First-principles data

compound	space group	functional	result
LiIn$_{2}$TiCl$_{6}$	P$\bar{1}$, #2	r2SCAN+U shifted to the HSE06 gap	refractive index at 589 nm (at 34° from b) 2.07; refractive index at 589 nm (at 45° from c) 2.09; refractive index at 589 nm (at 33° from a) 2.12
K$_{3}$GdNb$_{2}$O$_{8}$	P$\bar{3}$m1, #164	r2SCAN shifted to the HSE06 gap	refractive index at 589 nm (across c) 1.79; refractive index at 589 nm (along c) 1.86
V$_{2}$O$_{3}$F$_{3}$	P1, #1	r2SCAN+U shifted to the HSE06 gap	refractive index at 589 nm (at 58° from b) 2.01; refractive index at 589 nm (at 56° from c) 2.14; refractive index at 589 nm (at 34° from c) 2.23
BaAg$_{2}$F$_{6}$	C2/c, #15	r2SCAN shifted to the HSE06 gap	refractive index at 589 nm (along b) 1.59; refractive index at 589 nm (along a) 1.72; refractive index at 589 nm (perpendicular to the ab plane) 1.83
Mn$_{3}$Cr$_{2}$O$_{8}$	C2/m, #12	r2SCAN+U shifted to the HSE06 gap	refractive index at 589 nm (at 20° from c) 2.26; refractive index at 589 nm (at 25° from a) 2.51; refractive index at 589 nm (nearly perpendicular to the ac plane) 2.62
Na$_{4}$SeO$_{5}$	P$\bar{1}$, #2	r2SCAN shifted to the HSE06 gap	refractive index at 589 nm (at 27° from c) 1.68; refractive index at 589 nm (at 14° from b) 1.68; refractive index at 589 nm (at 37° from a) 1.74
C$_{16}$H$_{12}$Cl$_{2}$N$_{2}$S$_{3}$	C2/c, #15	r2SCAN+rVV10 shifted to the HSE06 gap	refractive index at 589 nm (at 12° from a) 1.90; refractive index at 589 nm (along b) 1.93; refractive index at 589 nm (at 14° from c) 1.96
Li$_{12}$Mo$_{5}$O$_{17}$	P$\bar{1}$, #2	r2SCAN+U shifted to the HSE06 gap	refractive index at 589 nm (at 20° from c) 2.09; refractive index at 589 nm (at 12° from b) 2.21; refractive index at 589 nm (nearly perpendicular to the bc plane) 2.42
CuMnGaS$_{4}$	P4$_{1}$22, #91	r2SCAN shifted to the HSE06 gap	refractive index at 589 nm (across c) 3.27; refractive index at 589 nm (along c) 3.18
C32H26O2	P-1	r2SCAN+rVV10 shifted to the HSE06 gap	refractive index at 589 nm (at 42° from c) 1.70; refractive index at 589 nm (at 42° from b) 2.11; refractive index at 589 nm (at 39° from a) 3.51
BaAl$_{2}$GeS$_{6}$	P1, #1	r2SCAN shifted to the HSE06 gap	refractive index at 589 nm (at 38° from b) 2.29; refractive index at 589 nm (at 45° from a) 2.30; refractive index at 589 nm (at 47° from a) 2.34
Ca$_{2}$BiMnO$_{6}$	Cmc2$_{1}$, #36	r2SCAN+U shifted to the HSE06 gap	refractive index at 589 nm (along a) 2.11; refractive index at 589 nm (along b) 2.09; refractive index at 589 nm (along c) 2.20
RbH$_{2}$ICl$_{8}$	P$\bar{1}$, #2	r2SCAN shifted to the HSE06 gap with spin–orbit coupling	refractive index at 589 nm (at 29° from a) 2.18; refractive index at 589 nm (at 26° from c) 2.19; refractive index at 589 nm (at 51° from b) 2.24
FrCmTe$_{2}$	P6$_{3}$/mmc, #194	r2SCAN+rVV10 shifted to the HSE06 gap	refractive index at 589 nm (across c) 3.04; refractive index at 589 nm (along c) 2.75
TlOs(SO$_{4}$)$_{2}$	C2/m, #12	r2SCAN shifted to the HSE06 gap	refractive index at 589 nm (perpendicular to the bc plane) 1.80; refractive index at 589 nm (along c) 1.87; refractive index at 589 nm (along b) 1.99
RuP$_{3}$O$_{9}$	C2/c, #15	r2SCAN shifted to the HSE06 gap	refractive index at 589 nm (along b) 1.74; refractive index at 589 nm (at 16° from c) 1.78; refractive index at 589 nm (at 53° from a) 1.79